First-principles data

r2SCAN+rVV10 predicts that a (101)-oriented surface of orthorhombic Ba3Bi4Cs2 (Pnma) has a surface energy of 0.46 J/m².